Computed values

With Boltzmann equation in r2SCAN+rVV10, we obtain for InRb₂Ge₄As₇ [Cm] (remark: without scattering by electrons) a lattice thermal conductivity anisotropy κ_max/κ_min at 300 K (dispersion-corrected r2SCAN) of 8.58, a lowest directional κL at 300 K (r2SCAN+vdW) of 0.38 W m-1 K-1 and a r2SCAN BTE lattice thermal conductivity at 300 K, averaged over x, y and z of 1.53 W m-1 K-1.
Calculations on GeSi₃Te₄ [R3m] with Boltzmann equation in r2SCAN+rVV10 (remark: without scattering by electrons) yield a lattice thermal conductivity anisotropy κ_max/κ_min at 300 K (dispersion-corrected r2SCAN) of 1.33, a lowest directional κL at 300 K (r2SCAN+vdW) of 3.87 W m-1 K-1 and a r2SCAN BTE lattice thermal conductivity at 300 K, averaged over x, y and z of 4.71 W m-1 K-1.
Calculations on Ge₂Se₃ [R-3m] with Boltzmann equation in r2SCAN+rVV10 (remark: without scattering by electrons; metallic, and in good metals electrons carry most of the heat; the lattice part leaves out scattering by electrons, so may be too high) yield a lattice thermal conductivity anisotropy κ_max/κ_min at 300 K (dispersion-corrected r2SCAN) of 4.88, a lowest principal lattice thermal conductivity at 300 K from the phonon Boltzmann equation with r2SCAN force constants of 0.81 W m-1 K-1 and a r2SCAN BTE lattice thermal conductivity at 300 K, averaged over x, y and z of 2.91 W m-1 K-1.
With Boltzmann equation in r2SCAN+rVV10, we obtain for AlCu₂S₃ [Cc] (remark: without scattering by electrons; metallic, and in good metals electrons carry most of the heat; the lattice part leaves out scattering by electrons, so may be too high) a lattice thermal conductivity anisotropy κ_max/κ_min at 300 K (dispersion-corrected r2SCAN) of 1.18, a lowest directional κL at 300 K (r2SCAN+vdW) of 10.34 W m-1 K-1 and a r2SCAN BTE lattice thermal conductivity at 300 K, averaged over x, y and z of 11.21 W m-1 K-1.
With Boltzmann equation in r2SCAN+rVV10, we obtain for In₆Se₇ [P2₁/m] (remark: without scattering by electrons) a lattice thermal conductivity anisotropy κ_max/κ_min at 300 K (dispersion-corrected r2SCAN) of 2.16, a lowest directional κL at 300 K (r2SCAN+vdW) of 0.39 W m-1 K-1 and a r2SCAN BTE lattice thermal conductivity at 300 K, averaged over x, y and z of 0.57 W m-1 K-1.
With Boltzmann equation in r2SCAN+rVV10, we obtain for CrTeBr [Pmmn] (remark: without scattering by electrons or spins; metallic, and in good metals electrons carry most of the heat; the lattice part leaves out scattering by electrons, so may be too high) a lattice thermal conductivity anisotropy κ_max/κ_min at 300 K (dispersion-corrected r2SCAN) of 13.8, a lowest principal lattice thermal conductivity at 300 K from the phonon Boltzmann equation with r2SCAN force constants of 0.95 W m-1 K-1 and a r2SCAN BTE lattice thermal conductivity at 300 K, averaged over x, y and z of 6.88 W m-1 K-1.
Calculations on In₃AgAs₂Te₂ [P-4m2] with Boltzmann equation in r2SCAN+rVV10 (remark: without scattering by electrons) yield a lattice thermal conductivity anisotropy κ_max/κ_min at 300 K (dispersion-corrected r2SCAN) of 2.01, a lowest directional κL at 300 K (r2SCAN+vdW) of 1.30 W m-1 K-1 and a r2SCAN BTE lattice thermal conductivity at 300 K, averaged over x, y and z of 2.17 W m-1 K-1.
Calculations on Mg2CdTe3 [Cc] with Boltzmann equation in r2SCAN+rVV10 yield a lattice thermal conductivity anisotropy κ_max/κ_min at 300 K (dispersion-corrected r2SCAN) of 1.11, a lowest directional κL at 300 K (r2SCAN+vdW) of 4.32 W m-1 K-1, a mean relative phonon linewidth at 300 K (dispersion-corrected r2SCAN) of 1.2 % and a r2SCAN BTE lattice thermal conductivity at 300 K, averaged over x, y and z of 4.50 W m-1 K-1.
With Boltzmann equation in r2SCAN+rVV10, we obtain for iron thioaluminate (FeAl₂S₄) [P-3m1] (remark: without scattering by spins) a lattice thermal conductivity anisotropy κ_max/κ_min at 300 K (dispersion-corrected r2SCAN) of 5.28, a lowest principal lattice thermal conductivity at 300 K from the phonon Boltzmann equation with r2SCAN force constants of 2.09 W m-1 K-1 and a r2SCAN BTE lattice thermal conductivity at 300 K, averaged over x, y and z of 8.06 W m-1 K-1.
With Boltzmann equation in r2SCAN+rVV10, we obtain for ikunolite (Bi4S3) [R-3m] (remark: without scattering by electrons; metallic, and in good metals electrons carry most of the heat; the lattice part leaves out scattering by electrons, so may be too high) a lattice thermal conductivity anisotropy κ_max/κ_min at 300 K (dispersion-corrected r2SCAN) of 4, a lowest principal lattice thermal conductivity at 300 K from the phonon Boltzmann equation with r2SCAN force constants of 0.53 W m-1 K-1 and a r2SCAN BTE lattice thermal conductivity at 300 K, averaged over x, y and z of 1.58 W m-1 K-1.
Calculations on SnIn₅Sb₃Te [P1] with Boltzmann equation in r2SCAN+rVV10 (remark: without scattering by electrons) yield a lattice thermal conductivity anisotropy κ_max/κ_min at 300 K (dispersion-corrected r2SCAN) of 1.04, a lowest directional κL at 300 K (r2SCAN+vdW) of 5.58 W m-1 K-1 and a r2SCAN BTE lattice thermal conductivity at 300 K, averaged over x, y and z of 5.69 W m-1 K-1.